First-principles data

PBEsol+DMFT gives a neutral In interstitial in Co2 In3 in P-3m1 (30-site supercell) a largest persistent d-electron local moment in the paramagnet of 0.389 Bohr magnetons and a largest instantaneous d-shell magnetic moment of 1.433 Bohr magnetons.
r2SCAN meta-GGA gives Pb substituting for Au in AuCl in I41/amd (1 in 16) (remark: doubtful: two programs disagree under PBEsol) a relative change in volume per atom of 2.598 %.
DFT (PBEsol) predicts that a neutral F vacancy defect (next to 1 Cr) in weberite-type Na2NiCrF7 (44-site supercell) (remark: not the ground state; doubtful: the moment doesn't fit the electron count, so bands are partly filled on this k-mesh) has a total spin moment ms of the cell of 20.82 Bohr magnetons and a largest local magnetic moment (spin contribution) of 3.021 Bohr magnetons.
BLYP predicts that Ti substituting for Nb in Hf2NbSb in P4/mmm (1 in 8) (remark: doubtful: it includes the strain energy of another functional's geometry) has an energy of substitution of 0.06 eV.
r2SCAN meta-GGA gives Mg8Al4Ta4SeN15 in P1 a unit-cell parameter a of 7.850 angstrom, a cell length b of 7.889 angstrom and a length of lattice vector c of 8.534 angstrom.
r2SCAN meta-GGA predicts that B1 Mg1 Rh3 in Pm-3m has a density of states within about 0.4 eV of the Fermi energy of 0.744 states/eV per atom.
PET-OMAD-S (machine-learned potential) predicts that Ta4Te5S3 in Pm (remark: doubtful: it includes the strain energy of another functional's geometry) has a formation energy from the elements of -0.63 eV per atom.
HSE06 hybrid DFT gives a neutral O vacancy defect (site 2 of 4) in ordered ScTa0.5Nb0.5O4 in C2 (24-site supercell) a largest atomic shift in the host crystal of 0.387 angstrom.
DFT (PBEsol) gives the (001) facet of Na4 O5 U1 in I4/m (t_film = 6.9 Å) a calculated smallest direct gap of 1.784 eV.
PET-OMAD-S (machine-learned potential) predicts that Ba1 N4 W1 Zr1 in P21/m (remark: without LO-TO splitting) has a top zone-centre optical mode of 957 cm-1.
r2SCAN meta-GGA predicts that a neutral Co vacancy defect (next to 6 Co, 7 Ga and 1 Sn) in Co4 Ga3 Sn1 in R-3m (32-atom supercell, elemental reference states) (remark: doubtful) has a defect formation energy of 0.01 eV.
r2SCAN meta-GGA predicts that neutral Ir on the In site in In2 Ir1 Zn1 in P63/mmc (32-atom supercell, elemental reference states) has a defect formation energy of 0.49 eV.
r2SCAN meta-GGA predicts that the (11-20) surface of HfZrNb2N4 in P3m1 (4.6 Å film) has a density of states within about 0.2 eV of the Fermi energy of 0.575 states/eV per atom.
DFT (PBEsol) gives Ni replacing Zn in La1 Mg2 Zn3 in P6/mmm (1 in every 18 substituted) a density of states within about 0.4 eV of the Fermi energy of 0.487 states/eV per atom.
optPBE-vdW gives a neutral Os vacancy defect in Os1 Ru1 Se4 in P2/m (24-atom supercell, elemental reference states) a defect formation energy of 0.97 eV.
DFT (PBEsol) gives the (001) facet of Ni1 O4 W1 in P21/c (t_film = 5.0 Å) an E_vac − E_VBM of 6.25 eV.